DFT results

Formula, System, Theory, Mean polar displacement of the anions from their fluorite sites [angstrom]
polar orthorhombic (Pca21) Hf0.5Zr0.5O2 with Zn on 3.12% of the cation sites and compensating vacancies on 1.56% of the O sites, "(111) film at -2% biaxial strain, one quasi-random Zr16Hf15ZnO63 cell", r2SCAN+rVV10, 0.282
Sr-doped polar orthorhombic Hf₀.₂₅Zr₀.₇₅O₂ (Pca2₁) with Sr on 3.12% of cation sites and charge-compensating vacancies on 1.56% of O sites, "cell and ions relaxed to zero stress, single Zr₂₄Hf₇SrO₆₃ SQS cell", r2SCAN+rVV10, 0.282
polar Pca2₁ orthorhombic ZrO₂, "(011) growth plane, -1% biaxial strain", r2SCAN+rVV10, 0.295